zincblende SiC, B–C defect pair (B_Si–C_Si), 3C polytype, charge +1, Cs symmetry, atom: the defect's C, with 3 C as neighbours by r²SCAN (remark: the structure may be metastable in r2SCAN) -> single-atom (Einstein) wavenumber (stiffest axis, with all other atoms held) 855 cm-1, single-atom (Einstein) wavenumber (middle axis, with all other atoms held) 720 cm-1, single-atom (Einstein) wavenumber (softest axis, with all other atoms held) 452 cm-1
C (Fd-3m), B on C's site next to O on C's site, charge -2, C1 symmetry, atom: the defect's O, with 1 C and 1 B as neighbours by r²SCAN -> single-atom (Einstein) wavenumber (stiffest axis, with all other atoms held) 948 cm-1, single-atom (Einstein) wavenumber (middle axis, with all other atoms held) 667 cm-1, single-atom (Einstein) wavenumber (softest axis, with all other atoms held) 418 cm-1
AlAs, Al-site Si, charge +1, Td symmetry, atom: the defect's Si, with 4 As as neighbours by r²SCAN -> single-atom (Einstein) wavenumber (stiffest axis, with all other atoms held) 344 cm-1, single-atom (Einstein) wavenumber (middle axis, with all other atoms held) 344 cm-1, single-atom (Einstein) wavenumber (softest axis, with all other atoms held) 344 cm-1, single-atom (Einstein) wavenumber (stiffest axis, with all other atoms held, 64-site cell, one k-point) 346 cm-1
alpha-Al2O3, Ga–O defect pair (Ga_Al–O_i), charge +1, C1 symmetry, atom: the defect's O, with 1 O and 1 Al as neighbours by r²SCAN -> single-atom (Einstein) wavenumber (stiffest axis, with all other atoms held) 823 cm-1, single-atom (Einstein) wavenumber (middle axis, with all other atoms held) 601 cm-1, single-atom (Einstein) wavenumber (softest axis, with all other atoms held) 370 cm-1
o-HfO2 (Pca2_1, orthorhombic), H–O defect pair (H_i–O_i), charge -1, at a 3-fold site of O, C1 symmetry, atom: the defect's H, with 1 O and 2 Hf as neighbours by r²SCAN -> single-atom (Einstein) wavenumber (stiffest axis, with all other atoms held) 3186 cm-1, single-atom (Einstein) wavenumber (middle axis, with all other atoms held) 1086 cm-1, single-atom (Einstein) wavenumber (softest axis, with all other atoms held) 877 cm-1
hexagonal La2O3 (P-3m1), N on O's site next to a vacancy of O, charge 0, at a 4-fold site of O and a 6-fold site of O, Cs symmetry, atom: the defect's N, with 4 La as neighbours by r²SCAN -> single-atom (Einstein) wavenumber (stiffest axis, with all other atoms held) 496 cm-1, single-atom (Einstein) wavenumber (middle axis, with all other atoms held) 463 cm-1, single-atom (Einstein) wavenumber (softest axis, with all other atoms held) 387 cm-1
c-BN, N on the B site, charge -1, Cs symmetry, atom: the defect's N, with 2 N as neighbours by RPBE at r²SCAN's lattice -> single-atom (Einstein) wavenumber (stiffest axis, with all other atoms held) 786 cm-1
diamond-cubic Ge (Fd-3m), Mg on Ge's site, at the measured lattice, charge -2, Td symmetry, atom: the defect's Mg, with 4 Ge as neighbours by r²SCAN (remark: the cell may be too small) -> single-atom (Einstein) wavenumber (stiffest axis, with all other atoms held) 322 cm-1, single-atom (Einstein) wavenumber (middle axis, with all other atoms held) 322 cm-1, single-atom (Einstein) wavenumber (softest axis, with all other atoms held) 321 cm-1
monoclinic ZrO2 (P21/c), Si on Zr's site next to a vacancy of O, charge 0, at a 3-fold site of O, C1 symmetry, atom: the defect's Si, with 3 O as neighbours by PBEsol at r²SCAN's lattice -> single-atom (Einstein) wavenumber (stiffest axis, with all other atoms held) 458 cm-1
zinc-blende ZnSe (F-43m), Li on Zn's site next to a vacancy of Se, charge -1, C3v symmetry, atom: the defect's Li, with 3 Se as neighbours by r²SCAN (remark: the structure may be metastable in r2SCAN) -> single-atom (Einstein) wavenumber (stiffest axis, with all other atoms held) 366 cm-1, single-atom (Einstein) wavenumber (middle axis, with all other atoms held) 366 cm-1, single-atom (Einstein) wavenumber (softest axis, with all other atoms held) 207 cm-1
wurtzite GaN (P63mc), B on Ga's site next to interstitial F, charge -1, C3v symmetry, atom: the defect's F, with 1 B, 4 N and 3 Ga as neighbours by r²SCAN -> single-atom (Einstein) wavenumber (stiffest axis, with all other atoms held) 808 cm-1, single-atom (Einstein) wavenumber (middle axis, with all other atoms held) 255 cm-1, single-atom (Einstein) wavenumber (softest axis, with all other atoms held) 252 cm-1
beta-Ga2O3 (C2/m, monoclinic), Be–Hf defect pair (Be_Ga–Hf_Ga), charge 0, at a 6-fold site of Ga and a 4-fold site of Ga, C1 symmetry, atom: the defect's Be, with 4 O as neighbours by RPBE at r²SCAN's lattice -> single-atom (Einstein) wavenumber (stiffest axis, with all other atoms held) 698 cm-1
Si, Au–Li defect pair (Au_Si–Li_i), charge 0, C3v symmetry, atom: the defect's Li, with 9 Si and 1 Au as neighbours by RPBE at r²SCAN's lattice (remark: the ground state's spin is unsure) -> single-atom (Einstein) wavenumber (stiffest axis, with all other atoms held, 64-site cell, one k-point) 435 cm-1
zircon-type HfSiO4, Al–Ti defect pair (Al_Si–Ti_Hf), charge -1, Cs symmetry, atom: the defect's Al, with 4 O as neighbours by r²SCAN -> single-atom (Einstein) wavenumber (stiffest axis, with all other atoms held) 659 cm-1, single-atom (Einstein) wavenumber (middle axis, with all other atoms held) 514 cm-1, single-atom (Einstein) wavenumber (softest axis, with all other atoms held) 493 cm-1
zinc-blende GaAs (F-43m), N on As's site next to Si on As's site, charge -1, Cs symmetry, atom: the defect's N, with 4 Ga as neighbours by r²SCAN -> single-atom (Einstein) wavenumber (stiffest axis, with all other atoms held) 453 cm-1, single-atom (Einstein) wavenumber (middle axis, with all other atoms held) 438 cm-1, single-atom (Einstein) wavenumber (softest axis, with all other atoms held) 415 cm-1
CuAu-I ordered InGaAs2 (P-4m2), Be on Ga's site next to interstitial H, In and Ga in alternate (001) planes (the real alloy is mostly random), charge 0, Cs symmetry, atom: the defect's H, with 1 As and 1 Be as neighbours by r²SCAN (remark: the cell may be too small) -> single-atom (Einstein) wavenumber (stiffest axis, with all other atoms held) 2025 cm-1, single-atom (Einstein) wavenumber (middle axis, with all other atoms held) 489 cm-1, single-atom (Einstein) wavenumber (softest axis, with all other atoms held) 412 cm-1
rhombohedral perovskite AlLaO3, N–Si defect pair (N_O–Si_Al), charge +1, C1 symmetry, atom: the defect's N, with 1 Si, 1 Al and 3 La as neighbours by HSE06 at r²SCAN's lattice -> single-atom (Einstein) wavenumber (stiffest axis, with all other atoms held) 641 cm-1
wurtzite BeO (P63mc), vacancy of O next to interstitial H, charge -3, C1 symmetry, atom: the defect's H, with 2 Be as neighbours by r²SCAN -> single-atom (Einstein) wavenumber (stiffest axis, with all other atoms held) 2027 cm-1, single-atom (Einstein) wavenumber (middle axis, with all other atoms held) 1685 cm-1, single-atom (Einstein) wavenumber (softest axis, with all other atoms held) 1174 cm-1
ordered Hf0.5Zr0.5O2 (Pc, monoclinic), F–Si defect pair (F_O–Si_Hf), polar orthorhombic phase, Hf and Zr in alternate (001) planes, charge -1, at a 4-fold site of O, C1 symmetry, atom: the defect's Si, with 3 O as neighbours by r²SCAN -> single-atom (Einstein) wavenumber (stiffest axis, with all other atoms held) 456 cm-1, single-atom (Einstein) wavenumber (middle axis, with all other atoms held) 402 cm-1, single-atom (Einstein) wavenumber (softest axis, with all other atoms held) 359 cm-1
α-quartz SiO2 (P3221), P on Si's site next to Sn on Si's site, charge 0, C1 symmetry, atom: the defect's P, with 4 O as neighbours by HSE06 at r²SCAN's lattice -> single-atom (Einstein) wavenumber (stiffest axis, with all other atoms held) 828 cm-1
bixbyite Sc2O3, Al–N defect pair (Al_Sc–N_O), charge 0, C1 symmetry, atom: the defect's N, with 1 Al, 3 Sc and 2 O as neighbours by PBEsol at r²SCAN's lattice -> single-atom (Einstein) wavenumber (stiffest axis, with all other atoms held) 546 cm-1
cubic CaF2, O–O defect pair (O_F–O_F), charge +1, D2h symmetry, atom: the other of the defect's two O, with 1 O, 4 Ca and 4 F as neighbours by r²SCAN -> single-atom (Einstein) wavenumber (stiffest axis, with all other atoms held) 841 cm-1, single-atom (Einstein) wavenumber (middle axis, with all other atoms held) 381 cm-1, single-atom (Einstein) wavenumber (softest axis, with all other atoms held) 200 cm-1
rutile GeO2 (P42/mnm), As on Ge's site next to interstitial H, charge 0, C1 symmetry, atom: the defect's H, with 1 O as neighbours by r²SCAN -> single-atom (Einstein) wavenumber (stiffest axis, with all other atoms held) 3314 cm-1, single-atom (Einstein) wavenumber (middle axis, with all other atoms held) 1290 cm-1, single-atom (Einstein) wavenumber (softest axis, with all other atoms held) 705 cm-1